First-principles data

With HSE06 hybrid DFT, we obtain for Ba2PI [R-3m] a calculated smallest direct gap of 2.006 eV.
Calculations on an Y dopant on a Mg site (Y_{Mg}) in normal spinel magnesium aluminate (1 in 8) with PET-OMat-S (machine-learned potential) yield a substitution energy of 0.20 eV.
With MACE-MPA-0 (machine-learned potential), we obtain for K2MgGeSe4 [I-42m] (remark: without LO-TO splitting) an ω_max(Γ) of 262 1/cm.
With r²SCAN+SOC, we obtain for a Zr dopant on a Nb site (Zr_{Nb}) (site 1 of 3) in TiNb7 [I4/mmm] (1 in 28) a substitution energy of 0.42 eV.
Calculations on In substituting for Pd (site 4 of 4) in Y2ZrPd9 [P4/mmm] (1 in 18) with DFT (PBEsol) yield a density of states within about 0.4 eV of the Fermi energy of 0.183 states/eV per atom.
With vdW-DF-cx, we obtain for La substituting for Sr in SrPt2In2 [P21/m] (12.5% La) a density of states within about 0.4 eV of the Fermi energy of 0.490 states/eV per atom.
Calculations on a Fe dopant on a Bi site (Fe_{Bi}) in Bi2O2Te (bismuth oxytelluride) [I4/mmm] (1 in 10) with r2SCAN meta-GGA yield a density of states within about 0.4 eV of the Fermi energy of 0.184 states/eV per atom, a near-EF spin polarization of -28.14 %, a total spin moment ms of the cell of 4.339 Bohr magnetons and a largest on-site spin moment of 3.626 Bohr magnetons.
Calculations on a Bi dopant on a Sb site (Bi_{Sb}) in Hf2Sb [I4/mmm] (1 in 16) with HSE06 hybrid DFT yield a substitution energy of 0.85 eV.
Calculations on Hf2In [P21/m] with r²SCAN+D3(BJ)+SOC yield a density of states within about 0.4 eV of the Fermi energy of 0.702 states/eV per atom.
Calculations on the (11-20) facet of La2SbSe [R-3m] (4.4 Å film) with HSEsol (remark: doubtful: it includes the strain energy of another functional's geometry) yield an E_surf of 0.92 J/m².
With r2SCAN meta-GGA, we obtain for the (110) facet of Hf2ZrCo3 [P4/mmm] (8.8 Å film) (remark: doubtful) a net magnetization of 0.25 μB/atom.
With HSE06 hybrid DFT, we obtain for a (100) film of Pd4AgSn (about 8 Å thick (on the ordered crystal's own axes), with Cu for the outermost Pd) (remark: doubtful) a density of states within about 0.2 eV of the Fermi energy of 0.297 states/eV per atom.